Crystal & Symmetry & Case & Functional & Remark & Result \\
\hline
BiInAl2S6 & C2/c & - & r2SCAN + SOC & - & Seebeck coefficient along the maximum-conductivity direction at zero doping and T = 900 K -212 μV K⁻¹; intrinsic thermopower along the second most conductive direction at 900 K -257 μV K⁻¹; S (undoped, third-best conducting axis, 900 K) -78 μV K⁻¹ \\
Ge1 O8 P2 Zn1 & C2/m, No. 12 & at 300 K & DFT (r2SCAN) & - & lattice thermal conductivity along the a axis within a single 100 nm grain 3.0 W m-1 K-1; lattice thermal conductivity along the b axis within a single 100 nm grain 4.3 W m-1 K-1; lattice thermal conductivity along the c axis within a single 100 nm grain 2.1 W m-1 K-1 \\
tantalite-(Mn) (MnTa$_2$O$_6$) & - & - & r2SCAN+U & without LO-TO splitting & highest optical phonon frequency at Γ 877 cm⁻¹ \\
wurtz-kesterite Ag$_2$FeSiS$_4$ & - & at 300 K & DFT (r2SCAN) & - & upper cut-off frequency enclosing 50% of the integrated spectral thermal conductivity κ(ω) for 100 nm grains 27 cm⁻¹; upper cut-off frequency enclosing 90% of the integrated spectral thermal conductivity κ(ω) for 100 nm grains 125 cm⁻¹ \\
MnHfO4 & P2/c & - & r2SCAN+U & - & manganese phonon band centre 349 cm⁻¹; hafnium phonon band centre 147 cm⁻¹; oxygen phonon band centre 476 cm⁻¹ \\
Ag5 S6 Sr2 Y1 & C2/m, No. 12 & - & DFT (r2SCAN) & - & static dielectric constant ε$_0$ 14.5 \\
Na2ZnGeO4 & Pc & at 600 K & DFT (r2SCAN) & - & frequency ω at which the normalized cumulative κ$_L$ reaches 50% 52 cm⁻¹; frequency ω at which the normalized cumulative κ$_L$ reaches 90% 152 cm⁻¹ \\
Al2 Ni1 S4 & Imma, No. 74 & - & hybrid DFT (HSE06) & - & high-frequency dielectric constant 6.54; real part of the refractive index 2.56; birefringence 0.042; below-gap reflectance 0.192; α$_e$ 18.9 Å³ per formula unit \\
S5 Sb1 Se1 & P1, No. 1 & - & hybrid DFT (HSE06) & - & high-frequency dielectric constant 5.31; real part of the refractive index 2.30; birefringence 0.240; below-gap reflectance 0.156; α$_e$ 27.9 Å³ per formula unit \\
In1 P3 Sr3 & Pnma, No. 62 & hole transport & r2SCAN + SOC & The undoped crystal's own electrons and holes change the coefficient by 10 μV/K or more up to 10¹⁸ per cm³ at 900 K, and the second set's often at heavier doping and lower temperature too. Those values hang on the gap, and on giving electrons and holes the same relaxation time. r2SCAN usually makes a gap too narrow. HSE06 gives these bands a gap of 1.42 eV & Seebeck coefficient at 300 K and a carrier concentration of 1e+18 cm⁻³ 458 μV K⁻¹; Seebeck coefficient at 300 K and a carrier concentration of 1e+19 cm⁻³ 265 μV K⁻¹; Seebeck coefficient at 300 K and a carrier concentration of 1e+20 cm⁻³ 113 μV K⁻¹; Seebeck coefficient at 300 K and a carrier concentration of 1e+21 cm⁻³ 40 μV K⁻¹ \\
Mg2 Sb2 Zn1 & P3m1, No. 156 & - & DFT (r2SCAN) & may be too low, without LO-TO splitting & maximum phonon wavenumber 277 cm⁻¹ \\
Cs1 N2 V1 & Fd$\bar{3}$m, No. 227 & at 600 K & DFT (r2SCAN) & - & κ$_{lat}$ 4.3 W m-1 K-1; lattice thermal conductivity κ$_l$ in the absence of isotopic disorder 4.3 W m-1 K-1; lattice thermal conductivity including grain-boundary scattering (100 nm grains) 4.1 W m-1 K-1; thermal diffusivity of the lattice 2.0 mm²/s; constant-volume volumetric heat capacity ρc_v 2.14 MJ/(m³ K); heat-capacity-weighted mean anharmonic linewidth relative to frequency (%) 5.8 \\